{"formula": "CO/MoSi2(10-11) (hexagonal phase, Si termination)", "xc": "rev-vdW-DF2", "zero-point energy change on adsorption [eV]": 0.07, "net Bader charge on the adsorbate [e]": -0.42, "work function change on adsorption (one adsorbate per 1.07 nm²) [eV]": 0.13, "highest harmonic wavenumber of the adsorbate [cm-1]": 1910}
{"formula": "C6H6_ads on ruthenium (0001)", "xc": "rev-vdW-DF2", "zero-point energy change on adsorption [eV]": -0.07, "net Bader charge on the adsorbate [e]": -0.34, "work function change on adsorption (one adsorbate per 1.02 nm²) [eV]": -1.01, "highest harmonic wavenumber of the adsorbate [cm-1]": 3066}
{"formula": "SiH2F2 adsorbed on Mo(110)", "xc": "rev-vdW-DF2", "remark": "some starts fell apart, so it may be short-lived", "zero-point energy change on adsorption [eV]": -0.05, "net Bader charge on the adsorbate [e]": -0.76, "work function change on adsorption (one adsorbate per 1.12 nm²) [eV]": 0.35, "highest harmonic wavenumber of the adsorbate [cm-1]": 1576}
{"formula": "MeCpH adsorbed on Rh(111)", "case": "MeCpH: 1-methylcyclopentadiene", "xc": "rev-vdW-DF2", "zero-point energy change on adsorption [eV]": -0.01, "net Bader charge on the adsorbate [e]": -0.11, "work function change on adsorption (one adsorbate per 1.01 nm²) [eV]": -1.00, "highest harmonic wavenumber of the adsorbate [cm-1]": 3018}
{"formula": "MoO2Cl adsorbate on Mo5Si3(110), Si-terminated", "xc": "rev-vdW-DF2", "zero-point energy change on adsorption [eV]": 0.03, "net Bader charge on the adsorbate [e]": -2.11, "work function change on adsorption (one adsorbate per 1.01 nm²) [eV]": 0.10, "highest harmonic wavenumber of the adsorbate [cm-1]": 647}
{"formula": "cyclo[CH(SiH3)CHCHCHCH] adsorbed on Si/Ti-terminated C54-TiSi2(131) (axes a < b < c)", "xc": "rev-vdW-DF2", "zero-point energy change on adsorption [eV]": -0.05, "net Bader charge on the adsorbate [e]": -1.56, "work function change on adsorption (one adsorbate per 1.11 nm²) [eV]": -0.22, "highest harmonic wavenumber of the adsorbate [cm-1]": 3109}
{"formula": "Mo(N(CH3)2)4 adsorbed on Mo/N-terminated β-Mo2N(001)", "xc": "rev-vdW-DF2", "zero-point energy change on adsorption [eV]": 0.1, "net Bader charge on the adsorbate [e]": -0.69, "work function change on adsorption (one adsorbate per 1.62 nm²) [eV]": -0.78, "highest harmonic wavenumber of the adsorbate [cm-1]": 3122}
{"formula": "Zn(C2H5)(hfac)/Ir(111)", "case": "hfac: hexafluoroacetylacetonate", "xc": "rev-vdW-DF2", "remark": "some starts fell apart, so it may be short-lived", "zero-point energy change on adsorption [eV]": -0.04, "net Bader charge on the adsorbate [e]": -0.26, "work function change on adsorption (one adsorbate per 1.61 nm²) [eV]": -0.24, "highest harmonic wavenumber of the adsorbate [cm-1]": 3002}